DFT results

Calculations on the Pt atom at the [12̄10]-axis symmetric tilt grain boundary on the (101̄2) plane of hcp Ru (solute concentration at the boundary of 1 atom/0.69 nm²) with RPBE (remark: the same calculation in r2SCAN missed its lab check) yield a solute binding energy at the most stable site relative to a substitutional site in bulk Ru, negative if bound of -0.17 eV.
With ωB97M-V/SMD//B3LYP-D4, we obtain for the third transition state in the aqueous cleavage of the Si-N bond of Si(OH)2-NH in the ring Si(OH)2NH(SiH2NH)3 (a cluster model of silicon nitride) by HF2⁻ (3 further explicit waters, etchant at 1 mol/L, associative path; at this point: Si-N breaks) a Wiberg bond order between the central Si and the leaving N of 0.19, a net atomic charge of the silicon centre from intrinsic atomic orbitals of 1.89 e and an intrinsic atomic orbital (IAO) charge of the departing nitrogen of -0.99 e.
With PBE0-D3(BJ)//ωB97X-D3(BJ), we obtain for gas-phase GeF(NH₂) fragmenting into Ge(NH₂) and atomic fluorine (remark: not checked against measurements) a bond strength (BDE, 0 K) of 5.36 eV.
Calculations on the gas-phase reaction SnCpMe3 → SnMe3 + Cp with ωB97M(2)//PBE0-D3(BJ) (remark: not checked against measurements) yield a DH_298 (bond dissociation enthalpy) of 250.2 kJ mol⁻¹.
Calculations on Se on Si's site in diamond cubic Si (Fd-3m) (charge +1, spin 1/2, about Td symmetry, nucleus: Si with 4 Si at 2.36 Å, 5.83 Å from the atom with the most spin, mean of 12 alike) with HSE06 (remark: the isotropic part lacks core polarization) yield a ²⁹Si isotropic hf coupling (Axx + Ayy + Azz)/3 of -13.0 MHz and an anisotropic HF interaction constant b for ²⁹Si (defined by A∥ = a + 2b) of -0.40 MHz.
With PBEsol ΔSCF on r2SCAN+rVV10 geometries, we obtain for a surface Al atom (bonded to 6 Ru and 4 Al, and to Cl of the adsorbate; 0.1 Å below the adsorbate-free surface's top heavy atom; one of 3 alike) beside reacted Si2Cl6 (split into Cl3Si2 (on Ru) and 3 × Cl (on Al and Ru)) on pristine RuAl (110) facet (coverage 1.00 × 10¹⁴ cm⁻²) (remark: its lab check passed, but had no case like this; other products may be lower) an Al 2p3/2 binding energy shift relative to the substrate peak of 0.60 eV.
Calculations on gaseous MgBr (name: magnesium monobromide) with ωB97X-D3(BJ) yield an E_ZPE of 0.024 eV and a vibrational constant ωe of 384 1/cm.
Calculations on the O_C-Hᵢ complex in 4H-silicon carbide (4H polytype, charge -1, C1 symmetry, local vibrational mode: the 2nd highest of 4, a bend or wag of H across its bonds to Si and Si) with r2SCAN yield a vibrational frequency in the harmonic approximation of 1364 1/cm and a ¹⁸O-labelled mode wavenumber in the harmonic approximation (label replacing the ¹⁶O of the defect) of 1362 1/cm.
With LDA, we obtain for perovskite CdHfO3 (stress-free, space group R3c, pseudocubic axes a ≤ b ≤ c) (remark: the same calculation in r2SCAN+rVV10 missed its lab check) an ω_soft (E ∥ a) of 204 1/cm, a soft-mode frequency along the b axis of 204 1/cm, a soft-mode frequency ωs in the c direction of 180 1/cm, a soft-mode fraction of the ionic dielectric constant along a of 0.31, a b-axis soft-mode contribution normalized to the b-axis ionic dielectric constant of 0.31 and a soft-mode dielectric strength normalised to the sum over all polar phonons (E ∥ c) of 0.13.
Calculations on a single gas-phase pair of neutral Sn and Hg atoms (zero of energy at infinitely separated atoms, lowest electronic state obtained) with scalar-relativistic PBE0 (remark: not checked against measurements) yield a pair potential V(r) at r = 2.6 Å of -0.386 eV.
With optB88-vdW//r2SCAN+rVV10, we obtain for the reaction O-H* + MoCp2H2 → O-MoH2(C5H5)* + CpH (MoCp2H2 = bis(cyclopentadienyl)dihydridomolybdenum) at a full inhibitor layer of acetic acid (bound by AcOH + OH* → C2H3O2* + H2O; 5.4 per nm²), less one molecule per cell, on amorphous Al₂O₃ with 7.2 OH per 100 Å² of surface (1.11 nm² surface unit cell) (remark: not checked against measurements; one patch of a glass that a learned potential made; the reference layer relaxed to a lower form; the slab has a lower form) a ΔE, separated reactants → adsorbed products of 1.87 eV.
Calculations on Ni_5 on clean Ta-terminated θ-TaN(0001) (most stable isomer not lying flat on the surface) with PBEsol yield a minimum Ni–Ni distance within the cluster of 2.27 Å, a shortest bond length to surface Ta of 2.39 Å, a Σq_Bader over the cluster atoms of -2.07 e, a net Hirshfeld spin moment of the cluster of 0.0 Bohr magnetons and an adhesion energy of the cluster to the support, without cluster relaxation energy (positive = attractive) of 15.40 eV.